First-principles data

Compound & Case & Theory & Remark & Result \\
\hline
thermal ALD recipe for Ir on Ir(111) (Ir(Me-amd)(CO)$_{2}$ pulse, purge, Zn(C$_{2}$H$_{5}$)$_{2}$ pulse, purge) & doses: 10 Pa for 2 s then 100 Pa for 10 s, with 5 s purges, Me-amd: N,N'-dimethylacetamidinate & a mean-field microkinetic model on rev-vdW-DF2 (worse than guessing on published processes) & this model missed its lab check; the model has no sink for the precursor's carbon, so any that stays limits growth; by-products leave only because the model's crowding weakens their binding; unlimited, CVD-like growth from an endless supply of gas, with solid C favoured & net Ir gain per ALD cycle at a substrate temperature of 300 °C 9.6 atoms/nm²; net Ir gain per ALD cycle at a substrate temperature of 400 °C 170 atoms/nm² \\
monoclinic ZrO$_{2}$ in P21/c symmetry with an Ge fraction of 6.25% on the cation sites, dopants occupying neighbouring cation planes in turn, the planes normal to c of the polar phase & σ = 0, Zr$_{30}$Ge$_{2}$O$_{64}$ supercell & r2SCAN+rVV10 & not checked against measurements & arithmetic mean of the Voigt and Reuss bulk moduli 209 GPa; Hill-averaged shear modulus 85 GPa \\
magnesium–antimony neutral-atom pair in isolation & lowest-energy electronic solution found, classical scattering integral over the repulsive part of the pair potential, energy as E$_{CM}$ & scalar-relativistic LDA & not checked against measurements & σ$_{m}$ at 100 eV 3.75 Å²; σ$_{m}$ at 300 eV 2.26 Å²; σ$_{m}$ at 1000 eV 1.13 Å² \\
α-cristobalite SiO$_{2}$(101) surface with 4.9 single silanol groups/nm² & reaction O-H* + SiH2I2 → O-SiHI2* + H2 (first ligand exchange), in-plane supercell area of 1.63 nm² & r2SCAN+rVV10 & charges from the smooth valence density & transition-state Bader charge of the reacting oxygen atom -1.55 e; transition-state Bader charge of the reacting silicon atom 2.45 e \\